First-principles data

Formula	System	Theory	Remark	d(C–Hf) of the new bond in the product [angstrom]
fluorinated m-HfO$_{2}$($\bar{1}$11), F areal density 18.3 × 10¹⁴ cm⁻²	ligand transfer F* + AlCl(CH3)2 → CH3* + AlFCl(CH3), which hands CH3 to a top Hf atom (originally bonded to 5 F and 3 O; already with 2 CH3 in place of as many F), 1.31 nm^2 surface supercell	r2SCAN+rVV10	a surface atom is also pulled from its site; the starting surface has a lower form; the surface is metastable, as it has a lower form	2.17